EAM (force field) run on orthorhombic Fe₂Pd₃Ni₃ [Pmmm], -1% equibiaxial strain in (001) finished: energy relative to the unstrained cell = 1.068 meV/atom, mean in-plane stress, positive in tension = -1.401 GPa
CHGNet 0.3.0 (machine-learned potential) run on trigonal Mg₃S₂Te [P-3m1], -3% strain applied along the [11-20] axis finished: energy relative to the unstrained cell = 3.391 meV/atom, uniaxial stress, positive in tension = -1.709 GPa
GFN1-xTB (tight binding) run on trigonal Al₂B₆N₅P₃ [P3m1], -1% strain applied along the [1-100] axis finished: energy relative to the unstrained cell = 0.834 meV/atom, uniaxial stress, positive in tension = -2.970 GPa
DFT (r2SCAN) run on tetragonal BeHg₄Se₅ [I-4], -0.8% equibiaxial strain in (100) finished: energy relative to the unstrained cell = 0.671 meV/atom, mean in-plane stress, positive in tension = -0.495 GPa
PET-OMAD-S (machine-learned potential) run on L1₂-ordered Pt₃Ag, -1% strain applied along the [110] axis finished: energy relative to the unstrained cell = 0.909 meV/atom, uniaxial stress, positive in tension = -1.982 GPa
DFT-PBEsol run on tetragonal Sc₅Pt₄Li [P4/mmm], -2.4% equibiaxial strain in (001), other strain components zero (remark: doubtful) finished: energy relative to the unstrained cell = 19.34 meV/atom
rVV10 run on monoclinic CH₇N₇O₄ [Pc], +1.2% equibiaxial strain in (001) finished: energy relative to the unstrained cell = 0.141 meV/atom, mean in-plane stress, positive in tension = 0.202 GPa
GFN1-xTB (tight binding) run on hexagonal Cu₇Ag [P-6m2], -1.5% equibiaxial strain in (10-10) finished: energy relative to the unstrained cell = 1.799 meV/atom, mean in-plane stress, positive in tension = -1.428 GPa
DFT (r2SCAN) run on delafossite YCuO₂ [R-3m], +1% equibiaxial strain in (0001) finished: energy relative to the unstrained cell = 1.683 meV/atom, mean in-plane stress, positive in tension = 1.945 GPa
DFT (LDA) run on rhombohedral InGaMgO₄ [R3m], +0.8% equibiaxial strain in (0001) finished: energy relative to the unstrained cell = 1.302 meV/atom, mean in-plane stress, positive in tension = 2.280 GPa
SevenNet-l3i5 (machine-learned potential) run on rhombohedral In₂Ga₂SeTe₃ [R3m], -1.2% equibiaxial strain in (0001) finished: energy relative to the unstrained cell = 1.573 meV/atom, mean in-plane stress, positive in tension = -0.767 GPa
EAM (force field) run on trigonal Co₅Pd₄Ni [P3m1], +2% axial strain along [1-100] at fixed cross-section finished: energy relative to the unstrained cell = 4.063 meV/atom, uniaxial stress, positive in tension = 4.970 GPa
PET-OMat-S (machine-learned potential) run on PrAgAl3 [I4mm], -0.75% biaxial strain in the (100) plane finished: energy relative to the unstrained cell = 1.022 meV/atom, mean in-plane stress, positive in tension = -1.052 GPa
CHGNet 0.3.0 (machine-learned potential) run on Ba2HfZrF12 [C222], +1.5% biaxial strain in the (100) plane finished: energy relative to the unstrained cell = 3.227 meV/atom, mean in-plane stress, positive in tension = 2.161 GPa
SevenNet-l3i5+D3(BJ) (machine-learned potential) run on orthorhombic C₄H₁₀N₂O₂ [Pnma], +1.6% equibiaxial strain in (100) finished: energy relative to the unstrained cell = 0.684 meV/atom, mean in-plane stress, positive in tension = 0.702 GPa
DFT (LDA) run on hcp Mg [P63/mmc], +1% biaxial strain in the (0001) plane (remark: doubtful: the k-mesh, or the interpolation on it, may be too coarse) finished: energy relative to the unstrained cell = 0.967 meV/atom, mean in-plane stress, positive in tension = 0.775 GPa
DFT-PBEsol run on A15 Mo₃Si, +3% equibiaxial strain in (001), other strain components zero finished: energy relative to the unstrained cell = 47.18 meV/atom, mean in-plane stress, positive in tension = 16.50 GPa
DFT (LDA) run on rhombohedral Sr₃BiO₆ [R-3], +1% strain applied along the [0001] axis finished: energy relative to the unstrained cell = 0.338 meV/atom, uniaxial stress, positive in tension = 0.830 GPa
r2SCAN+D3(BJ) run on rhombohedral COS [R3m], +2% equibiaxial strain in (10-10) finished: energy relative to the unstrained cell = 0.894 meV/atom, mean in-plane stress, positive in tension = 0.311 GPa
DFT (LDA) run on cubic K₂SnCl₆ [Fm-3m], -1% equibiaxial strain in (001) finished: energy relative to the unstrained cell = 0.527 meV/atom, mean in-plane stress, positive in tension = -0.348 GPa
DFT-PBEsol run on hexagonal LiO [P6₃/mmc], -4.5% equibiaxial strain in (10-10), other strain components zero finished: energy relative to the unstrained cell = 24.45 meV/atom, mean in-plane stress, positive in tension = -11.17 GPa
rigid-ion Morse (force field) run on trigonal Mg₄SnSiO₈ [P3m1], +2% axial strain along [1-100] at fixed cross-section finished: energy relative to the unstrained cell = 1.293 meV/atom, uniaxial stress, positive in tension = 1.666 GPa
SevenNet-l3i5 (machine-learned potential) run on tetragonal Cu₂CdGeTe₄ [I-4], -4.5% equibiaxial strain in (001), other strain components zero finished: energy relative to the unstrained cell = 40.72 meV/atom, mean in-plane stress, positive in tension = -5.487 GPa
GAM run on Hg3TeSe2 [Cmc21], -2% uniaxial strain along [001] finished: energy relative to the unstrained cell = 2.236 meV/atom, uniaxial stress, positive in tension = -0.940 GPa
DFT (r2SCAN) run on trigonal Hg₃ZnS₂Te₂ [P3m1], -1.2% equibiaxial strain in (0001) finished: energy relative to the unstrained cell = 2.302 meV/atom, mean in-plane stress, positive in tension = -1.038 GPa
DFT-PBEsol run on Pt8SeS7 [P1], +0.8% uniaxial strain along [010] finished: energy relative to the unstrained cell = 0.406 meV/atom, uniaxial stress, positive in tension = 0.983 GPa
PET-OMAD-S (machine-learned potential) run on tetragonal Ga₂Mg₅Bi [I4/mmm], +0.8% equibiaxial strain in (001) finished: energy relative to the unstrained cell = 0.431 meV/atom, mean in-plane stress, positive in tension = 0.395 GPa
MACE-MPA-0 (machine-learned potential) run on cubic V₆CrGe [Pm-3], -2.4% strain applied along the [001] axis finished: energy relative to the unstrained cell = 5.212 meV/atom, uniaxial stress, positive in tension = -5.446 GPa
PET-MAD-S 1.6 (machine-learned potential) run on orthorhombic Ta₃Nb [Cmcm], +1.12% shear deformation between [001] and [100] finished: energy relative to the unstrained cell = 0.255 meV/atom, shear stress = 0.376 GPa
DFT (r2SCAN) run on hexagonal Ta₄SnC₂Se [P-6m2], +3% strain applied along the [1-100] axis (remark: doubtful) finished: energy relative to the unstrained cell = 6.460 meV/atom
hybrid DFT (HSE06) run on LaY2O4 [Cmcm], -0.75% biaxial strain in the (001) plane finished: energy relative to the unstrained cell = 1.508 meV/atom, mean in-plane stress, positive in tension = -2.130 GPa
DFT (r2SCAN) run on orthorhombic RuWO₅ [Amm2], +1.5% equibiaxial strain in (100) (remark: doubtful) finished: energy relative to the unstrained cell = 8.370 meV/atom